DFT results

wurtzite-structure AlN with 41.7% of its cation sites occupied by Er, zero pressure, one Al<sub>28</sub>Er<sub>20</sub>N<sub>48</sub> SQS, single-domain state by hybrid DFT (HSE06) (remark: not checked against measurements) → stiffness tensor element c<sub>11</sub> 240 GPa, stiffness tensor element c<sub>12</sub> 124 GPa, stiffness tensor element c<sub>13</sub> 123 GPa, stiffness tensor element c<sub>33</sub> 197 GPa, stiffness tensor element c<sub>44</sub> 76 GPa
substoichiometric polar Pca2_1 HfO<sub>2</sub> with uncompensated oxygen vacancies occupying 1.56% of the O sublattice, +2% biaxially strained single-domain (001) film, Hf<sub>32</sub>O<sub>63</sub> cell, axes 1 and 3 along the long axis and the fluorite-referenced polarization, respectively by DFT-LDA (remark: not checked against measurements) → stiffness tensor element c<sub>11</sub> 339 GPa, stiffness tensor element c<sub>22</sub> 388 GPa, stiffness tensor element c<sub>33</sub> 347 GPa, stiffness tensor element c<sub>23</sub> 117 GPa, stiffness tensor element c<sub>13</sub> 101 GPa, stiffness tensor element c<sub>12</sub> 117 GPa
wurtzite-structure ZnO with 4.17% of its cation sites occupied by Ca, zero pressure, one Zn<sub>46</sub>Ca<sub>2</sub>O<sub>48</sub> SQS, single-domain state by DFT (PBEsol) (remark: not checked against measurements) → stiffness tensor element c<sub>11</sub> 197 GPa, stiffness tensor element c<sub>12</sub> 121 GPa, stiffness tensor element c<sub>13</sub> 109 GPa, stiffness tensor element c<sub>33</sub> 201 GPa, stiffness tensor element c<sub>44</sub> 35 GPa
polar orthorhombic (Pca21) Hf<sub>0.5</sub>Zr<sub>0.5</sub>O<sub>2</sub> with Y on 6.25% of the cation sites and compensating vacancies on 1.56% of the O sites, film orientation (111), biaxial strain +2%, alloy model: one Hf<sub>15</sub>Zr<sub>15</sub>Y<sub>2</sub>O<sub>63</sub> SQS, domain state: single, tensor axes: 1 = long axis, 3 = P direction from the fluorite reference by DFT (PBEsol) (remark: not checked against measurements) → stiffness tensor element c<sub>11</sub> 293 GPa, stiffness tensor element c<sub>22</sub> 355 GPa, stiffness tensor element c<sub>33</sub> 355 GPa, stiffness tensor element c<sub>23</sub> 111 GPa, stiffness tensor element c<sub>13</sub> 85 GPa, stiffness tensor element c<sub>12</sub> 108 GPa
wurtzite AlN with Mg on 25% of the cation sites and Ge on 25% of the cation sites, stress-free, one quasi-random Al24Mg12Ge12N48 cell, single domain by DFT-LDA (remark: not checked against measurements) → stiffness tensor element c<sub>11</sub> 328 GPa, stiffness tensor element c<sub>12</sub> 126 GPa, stiffness tensor element c<sub>13</sub> 101 GPa, stiffness tensor element c<sub>33</sub> 319 GPa, stiffness tensor element c<sub>44</sub> 95 GPa
wurtzite AlN:Si with 12.5% cation-site substitution and 4.17% of cation sites vacant for charge compensation, zero pressure, one Al<sub>40</sub>Si<sub>6</sub>N<sub>48</sub> SQS, single-domain state by DFT (r2SCAN) (remark: not checked against measurements) → stiffness tensor element c<sub>11</sub> 388 GPa, stiffness tensor element c<sub>12</sub> 129 GPa, stiffness tensor element c<sub>13</sub> 99 GPa, stiffness tensor element c<sub>33</sub> 362 GPa, stiffness tensor element c<sub>44</sub> 117 GPa
wurtzite-structure ZnO with 8.33% of its cation sites occupied by Be, (0001) film, +2% biaxial strain, one Zn<sub>44</sub>Be<sub>4</sub>O<sub>48</sub> SQS, single-domain by DFT (r2SCAN) (remark: not checked against measurements) → stiffness tensor element c<sub>11</sub> 210 GPa, stiffness tensor element c<sub>12</sub> 115 GPa, stiffness tensor element c<sub>13</sub> 106 GPa, stiffness tensor element c<sub>33</sub> 194 GPa, stiffness tensor element c<sub>44</sub> 47 GPa
wurtzite GaN with Zn on 8.33% of the cation sites and Ti on 8.33% of the cation sites, (0001) film at 0% biaxial strain, one quasi-random Ga40Zn4Ti4N48 cell, single domain by DFT-LDA (remark: not checked against measurements) → stiffness tensor element c<sub>11</sub> 340 GPa, stiffness tensor element c<sub>12</sub> 142 GPa, stiffness tensor element c<sub>13</sub> 110 GPa, stiffness tensor element c<sub>33</sub> 361 GPa, stiffness tensor element c<sub>44</sub> 86 GPa
titanium-doped Hf<sub>0.5</sub>Zr<sub>0.5</sub>O<sub>2</sub> in the polar Pca2_1 phase, Ti on 6.25% of cation sites, film orientation (111), biaxial strain 0%, alloy model: one Hf<sub>15</sub>Zr<sub>15</sub>Ti<sub>2</sub>O<sub>64</sub> SQS, domain state: single, tensor axes: 1 = long axis, 3 = P direction from the fluorite reference by r2SCAN+rVV10 (remark: not checked against measurements) → stiffness tensor element c<sub>11</sub> 349 GPa, stiffness tensor element c<sub>22</sub> 391 GPa, stiffness tensor element c<sub>33</sub> 381 GPa, stiffness tensor element c<sub>23</sub> 120 GPa, stiffness tensor element c<sub>13</sub> 92 GPa, stiffness tensor element c<sub>12</sub> 129 GPa
polar orthorhombic (Pca21) HfO<sub>2</sub> with Al on 6.25% of the cation sites and compensating vacancies on 1.56% of the O sites, film orientation (001), biaxial strain -3%, alloy model: one Hf<sub>30</sub>Al<sub>2</sub>O<sub>63</sub> SQS, domain state: single, tensor axes: 1 = long axis, 3 = P direction from the fluorite reference by DFT (PBEsol) (remark: not checked against measurements) → stiffness tensor element c<sub>11</sub> 429 GPa, stiffness tensor element c<sub>22</sub> 407 GPa, stiffness tensor element c<sub>33</sub> 441 GPa, stiffness tensor element c<sub>23</sub> 166 GPa, stiffness tensor element c<sub>13</sub> 135 GPa, stiffness tensor element c<sub>12</sub> 214 GPa
wurtzite AlN:Zr with 12.5% cation-site substitution and 4.17% of cation sites vacant for charge compensation, zero pressure, one Al<sub>40</sub>Zr<sub>6</sub>N<sub>48</sub> SQS, single-domain state by DFT (r2SCAN) (remark: not checked against measurements) → stiffness tensor element c<sub>11</sub> 335 GPa, stiffness tensor element c<sub>12</sub> 138 GPa, stiffness tensor element c<sub>13</sub> 109 GPa, stiffness tensor element c<sub>33</sub> 270 GPa, stiffness tensor element c<sub>44</sub> 105 GPa
polar orthorhombic (Pca21) HfO2 with La on 12.5% of the cation sites and W on 6.25% of the cation sites, stress-free, one quasi-random Hf26La4W2O64 cell, single domain, axis 1 the long one and 3 along the polarization as counted from fluorite by r2SCAN+rVV10 (remark: not checked against measurements) → stiffness tensor element c<sub>11</sub> 288 GPa, stiffness tensor element c<sub>22</sub> 345 GPa, stiffness tensor element c<sub>33</sub> 346 GPa, stiffness tensor element c<sub>23</sub> 128 GPa, stiffness tensor element c<sub>13</sub> 94 GPa, stiffness tensor element c<sub>12</sub> 122 GPa
tellurium-doped ZrO<sub>2</sub> in the polar Pca2_1 phase, Te on 6.25% of cation sites, zero stress, single Zr<sub>30</sub>Te<sub>2</sub>O<sub>64</sub> SQS, single domain, axis 1 ∥ long axis, axis 3 ∥ P (fluorite reference) by r2SCAN+rVV10 (remark: not checked against measurements) → stiffness tensor element c<sub>11</sub> 358 GPa, stiffness tensor element c<sub>22</sub> 364 GPa, stiffness tensor element c<sub>33</sub> 355 GPa, stiffness tensor element c<sub>23</sub> 122 GPa, stiffness tensor element c<sub>13</sub> 110 GPa, stiffness tensor element c<sub>12</sub> 144 GPa
wurtzite-structure Al<sub>0.67</sub>Sc<sub>0.33</sub>N with 8.33% of its cation sites occupied by Y, zero pressure, one Al<sub>28</sub>Sc<sub>16</sub>Y<sub>4</sub>N<sub>48</sub> SQS, single-domain state by r2SCAN+rVV10 (remark: not checked against measurements) → stiffness tensor element c<sub>11</sub> 277 GPa, stiffness tensor element c<sub>12</sub> 149 GPa, stiffness tensor element c<sub>13</sub> 132 GPa, stiffness tensor element c<sub>33</sub> 195 GPa, stiffness tensor element c<sub>44</sub> 96 GPa
wurtzite AlN with 16.7% Zn and 16.7% Zr on the cation sublattice, (0001) film, -1% biaxial strain, one Al<sub>32</sub>Zn<sub>8</sub>Zr<sub>8</sub>N<sub>48</sub> SQS, single-domain by DFT (PBEsol) (remark: not checked against measurements) → stiffness tensor element c<sub>11</sub> 304 GPa, stiffness tensor element c<sub>12</sub> 147 GPa, stiffness tensor element c<sub>13</sub> 124 GPa, stiffness tensor element c<sub>33</sub> 266 GPa, stiffness tensor element c<sub>44</sub> 80 GPa
wurtzite GaN with Mg on 18.8% of the cation sites and compensating vacancies on 6.25% of the N sites, stress-free, one quasi-random Ga39Mg9N45 cell, single domain by r2SCAN+rVV10 (remark: not checked against measurements) → stiffness tensor element c<sub>11</sub> 266 GPa, stiffness tensor element c<sub>12</sub> 111 GPa, stiffness tensor element c<sub>13</sub> 86 GPa, stiffness tensor element c<sub>33</sub> 296 GPa, stiffness tensor element c<sub>44</sub> 72 GPa
wurtzite-structure AlN with 16.7% of its cation sites occupied by Gd, (0001) film, +2% biaxial strain, one Al<sub>40</sub>Gd<sub>8</sub>N<sub>48</sub> SQS, single-domain by DFT-LDA (remark: not checked against measurements) → stiffness tensor element c<sub>11</sub> 286 GPa, stiffness tensor element c<sub>12</sub> 120 GPa, stiffness tensor element c<sub>13</sub> 115 GPa, stiffness tensor element c<sub>33</sub> 255 GPa, stiffness tensor element c<sub>44</sub> 98 GPa
polar orthorhombic (Pca21) Hf<sub>0.5</sub>Zr<sub>0.5</sub>O<sub>2</sub> with Yb on 6.25% of the cation sites and compensating vacancies on 1.56% of the O sites, zero stress, single Hf<sub>15</sub>Zr<sub>15</sub>Yb<sub>2</sub>O<sub>63</sub> SQS, single domain, axis 1 ∥ long axis, axis 3 ∥ P (fluorite reference) by hybrid DFT (HSE06) (remark: not checked against measurements) → stiffness tensor element c<sub>11</sub> 353 GPa, stiffness tensor element c<sub>22</sub> 398 GPa, stiffness tensor element c<sub>33</sub> 397 GPa, stiffness tensor element c<sub>23</sub> 130 GPa, stiffness tensor element c<sub>13</sub> 106 GPa, stiffness tensor element c<sub>12</sub> 139 GPa
wurtzite-structure Al<sub>0.75</sub>Sc<sub>0.25</sub>N with 8.33% of its cation sites occupied by B, zero pressure, one Al<sub>32</sub>Sc<sub>12</sub>B<sub>4</sub>N<sub>48</sub> SQS, single-domain state by DFT (r2SCAN) (remark: not checked against measurements) → stiffness tensor element c<sub>11</sub> 303 GPa, stiffness tensor element c<sub>12</sub> 137 GPa, stiffness tensor element c<sub>13</sub> 121 GPa, stiffness tensor element c<sub>33</sub> 248 GPa, stiffness tensor element c<sub>44</sub> 101 GPa
polar orthorhombic (Pca21) HfO<sub>2</sub> with Sr on 3.12% of the cation sites and compensating vacancies on 1.56% of the O sites, film orientation (001), biaxial strain -3%, alloy model: one Hf<sub>31</sub>SrO<sub>63</sub> SQS, domain state: single, tensor axes: 1 = long axis, 3 = P direction from the fluorite reference by DFT (r2SCAN) (remark: not checked against measurements) → stiffness tensor element c<sub>11</sub> 469 GPa, stiffness tensor element c<sub>22</sub> 392 GPa, stiffness tensor element c<sub>33</sub> 430 GPa, stiffness tensor element c<sub>23</sub> 155 GPa, stiffness tensor element c<sub>13</sub> 147 GPa, stiffness tensor element c<sub>12</sub> 209 GPa
polar orthorhombic (Pca21) Hf<sub>0.5</sub>Zr<sub>0.5</sub>O<sub>2</sub> with Mg on 3.12% of the cation sites and compensating vacancies on 1.56% of the O sites, film orientation (001), biaxial strain -1%, alloy model: one Zr<sub>16</sub>Hf<sub>15</sub>MgO<sub>63</sub> SQS, domain state: single, tensor axes: 1 = long axis, 3 = P direction from the fluorite reference by DFT-LDA (remark: not checked against measurements) → stiffness tensor element c<sub>11</sub> 423 GPa, stiffness tensor element c<sub>22</sub> 400 GPa, stiffness tensor element c<sub>33</sub> 408 GPa, stiffness tensor element c<sub>23</sub> 146 GPa, stiffness tensor element c<sub>13</sub> 142 GPa, stiffness tensor element c<sub>12</sub> 187 GPa
wurtzite-structure GaN with 33.3% of its cation sites occupied by La, (0001) film, +3% biaxial strain, one Ga<sub>32</sub>La<sub>16</sub>N<sub>48</sub> SQS, single-domain by DFT (PBEsol) (remark: not checked against measurements) → stiffness tensor element c<sub>11</sub> 144 GPa, stiffness tensor element c<sub>12</sub> 80 GPa, stiffness tensor element c<sub>13</sub> 92 GPa, stiffness tensor element c<sub>33</sub> 191 GPa, stiffness tensor element c<sub>44</sub> 45 GPa
wurtzite AlN with 4.17% Ca and 4.17% Ti on the cation sublattice, zero pressure, one Al<sub>44</sub>Ca<sub>2</sub>Ti<sub>2</sub>N<sub>48</sub> SQS, single-domain state by r2SCAN+rVV10 (remark: not checked against measurements) → stiffness tensor element c<sub>11</sub> 372 GPa, stiffness tensor element c<sub>12</sub> 141 GPa, stiffness tensor element c<sub>13</sub> 115 GPa, stiffness tensor element c<sub>33</sub> 335 GPa, stiffness tensor element c<sub>44</sub> 112 GPa
polar orthorhombic (Pca21) ZrO<sub>2</sub> with Y on 6.25% of the cation sites and compensating vacancies on 1.56% of the O sites, zero stress, single Zr<sub>30</sub>Y<sub>2</sub>O<sub>63</sub> SQS, single domain, axis 1 ∥ long axis, axis 3 ∥ P (fluorite reference) by r2SCAN+rVV10 (remark: not checked against measurements) → stiffness tensor element c<sub>11</sub> 357 GPa, stiffness tensor element c<sub>22</sub> 374 GPa, stiffness tensor element c<sub>33</sub> 369 GPa, stiffness tensor element c<sub>23</sub> 125 GPa, stiffness tensor element c<sub>13</sub> 112 GPa, stiffness tensor element c<sub>12</sub> 145 GPa
wurtzite AlN with 25% Mg and 25% Hf on the cation sublattice, zero pressure, one Al<sub>24</sub>Mg<sub>12</sub>Hf<sub>12</sub>N<sub>48</sub> SQS, single-domain state by r2SCAN+rVV10 (remark: not checked against measurements) → stiffness tensor element c<sub>11</sub> 276 GPa, stiffness tensor element c<sub>12</sub> 139 GPa, stiffness tensor element c<sub>13</sub> 129 GPa, stiffness tensor element c<sub>33</sub> 157 GPa, stiffness tensor element c<sub>44</sub> 99 GPa
Pca2_1 HfO<sub>2</sub>:(La,Y) with 6.25% La and 6.25% Y on the cation sublattice and 3.12% charge-compensating V_O on the O sublattice, zero stress, single Hf<sub>28</sub>La<sub>2</sub>Y<sub>2</sub>O<sub>62</sub> SQS, single domain, axis 1 ∥ long axis, axis 3 ∥ P (fluorite reference) by DFT-LDA (remark: not checked against measurements) → stiffness tensor element c<sub>11</sub> 367 GPa, stiffness tensor element c<sub>22</sub> 391 GPa, stiffness tensor element c<sub>33</sub> 394 GPa, stiffness tensor element c<sub>23</sub> 145 GPa, stiffness tensor element c<sub>13</sub> 134 GPa, stiffness tensor element c<sub>12</sub> 160 GPa
wurtzite-structure AlN with 16.7% of its cation sites occupied by La, (0001) film, 0% biaxial strain, one Al<sub>40</sub>La<sub>8</sub>N<sub>48</sub> SQS, single-domain by DFT-LDA (remark: not checked against measurements) → stiffness tensor element c<sub>11</sub> 280 GPa, stiffness tensor element c<sub>12</sub> 137 GPa, stiffness tensor element c<sub>13</sub> 110 GPa, stiffness tensor element c<sub>33</sub> 299 GPa, stiffness tensor element c<sub>44</sub> 75 GPa
polar orthorhombic (Pca21) Hf<sub>0.5</sub>Zr<sub>0.5</sub>O<sub>2</sub> with Ba on 6.25% of the cation sites and compensating vacancies on 3.12% of the O sites, film orientation (001), biaxial strain +2%, alloy model: one Hf<sub>15</sub>Zr<sub>15</sub>Ba<sub>2</sub>O<sub>62</sub> SQS, domain state: single, tensor axes: 1 = long axis, 3 = P direction from the fluorite reference by r2SCAN+rVV10 (remark: not checked against measurements) → stiffness tensor element c<sub>11</sub> 228 GPa, stiffness tensor element c<sub>22</sub> 298 GPa, stiffness tensor element c<sub>33</sub> 309 GPa, stiffness tensor element c<sub>23</sub> 86 GPa, stiffness tensor element c<sub>13</sub> 62 GPa, stiffness tensor element c<sub>12</sub> 56 GPa
wurtzite GaN with Be on 8.33% of the cation sites and Ge on 8.33% of the cation sites, stress-free, one quasi-random Ga40Be4Ge4N48 cell, single domain by r2SCAN+rVV10 (remark: not checked against measurements) → stiffness tensor element c<sub>11</sub> 368 GPa, stiffness tensor element c<sub>12</sub> 133 GPa, stiffness tensor element c<sub>13</sub> 95 GPa, stiffness tensor element c<sub>33</sub> 399 GPa, stiffness tensor element c<sub>44</sub> 99 GPa
wurtzite AlN with an In cation site fraction of 25% and every dopant column along c fully occupied, unstrained single-domain Al<sub>36</sub>In<sub>12</sub>N<sub>48</sub> supercell by DFT (PBEsol) (remark: not checked against measurements) → stiffness tensor element c<sub>11</sub> 323 GPa, stiffness tensor element c<sub>12</sub> 129 GPa, stiffness tensor element c<sub>13</sub> 101 GPa, stiffness tensor element c<sub>33</sub> 324 GPa, stiffness tensor element c<sub>44</sub> 89 GPa
wurtzite-structure AlN with 33.3% of its cation sites occupied by Y, (0001) film, +1% biaxial strain, one Al<sub>32</sub>Y<sub>16</sub>N<sub>48</sub> SQS, single-domain by r2SCAN+rVV10 (remark: not checked against measurements) → stiffness tensor element c<sub>11</sub> 250 GPa, stiffness tensor element c<sub>12</sub> 128 GPa, stiffness tensor element c<sub>13</sub> 117 GPa, stiffness tensor element c<sub>33</sub> 218 GPa, stiffness tensor element c<sub>44</sub> 83 GPa
Pca2_1 Hf<sub>0.5</sub>Zr<sub>0.5</sub>O<sub>2</sub>:(La,Ge) with 6.25% La and 3.12% Ge on the cation sublattice and 1.56% charge-compensating V_O on the O sublattice, zero stress, single Zr<sub>15</sub>Hf<sub>14</sub>La<sub>2</sub>GeO<sub>63</sub> SQS, single domain, axis 1 ∥ long axis, axis 3 ∥ P (fluorite reference) by r2SCAN+rVV10 (remark: not checked against measurements) → stiffness tensor element c<sub>11</sub> 328 GPa, stiffness tensor element c<sub>22</sub> 369 GPa, stiffness tensor element c<sub>33</sub> 368 GPa, stiffness tensor element c<sub>23</sub> 130 GPa, stiffness tensor element c<sub>13</sub> 114 GPa, stiffness tensor element c<sub>12</sub> 135 GPa